DFT results

Compound, Space group, Functional, Single-crystal elastic constant C13 [GPa], Single-crystal elastic constant C33 [GPa], Single-crystal elastic constant C44 [GPa], Voigt-Reuss-Hill Poisson ratio ν_VRH, "Speed of sound (longitudinal, polycrystalline) [km s⁻¹]", Transverse acoustic velocity vT in polycrystalline form [km s⁻¹]
ScH₂F, "P4/mmm, tetragonal", AM05, 8.24, 272.7, 13.63, 0.335, 6.796, 3.383